Simulation summary

K2CdSiS4 [I-42m] | RPA@r²SCAN | formation energy per atom -1.23 eV per atom
Li2Ga2Se3Te [No. 5] | PET-MAD-S 1.6+D3(BJ) (machine-learned potential) | formation energy per atom -0.98 eV per atom
LaY5Cl6 [Cm] | r²SCAN+D3(BJ) | formation energy per atom -1.75 eV per atom
In2Ga3PAs4 [No. 160] | PET-MAD-S 1.6 (machine-learned potential) | formation energy per atom -0.40 eV per atom
Be2Si2PSb3 [No. 5] | r²SCAN+D4 | formation energy per atom -0.05 eV per atom
Au6As2O6SeS [No. 146] | HSE | formation energy per atom -0.29 eV per atom
LaRh2Zn4 [No. 139] | GGA-PBEsol | formation energy per atom -0.39 eV per atom
NbZr2C [No. 63] | r²SCAN | formation energy per atom -0.25 eV per atom
Sn2S2SeTe [No. 156] | HSE (remark: doubtful: it includes the strain energy of another functional's geometry) | formation energy per atom -0.28 eV per atom
ZrIrAgAl [No. 216] | SevenNet-l3i5 (machine-learned potential) | formation energy per atom -0.52 eV per atom
Hf3VP4 [No. 156] | GGA-PBEsol | formation energy per atom -1.19 eV per atom
Ga4PAsSb2 [No. 25] | GGA-PBEsol | formation energy per atom -0.19 eV per atom
MgCuAl [No. 74] | AM05 | formation energy per atom -0.17 eV per atom
Sn4SiGe5 [No. 8] | r²SCAN+rVV10 | formation energy per atom 0.06 eV per atom
Ti4Pt4Ge3Si [Amm2] | PET-OMAD-S (machine-learned potential) | formation energy per atom -0.92 eV per atom
Pd2Si [No. 71] | optB88-vdW | formation energy per atom -0.41 eV per atom; vs experiment: Pd2Si (P-62m): formation enthalpy -240 kJ/mol, or -0.828 eV/atom (298 K)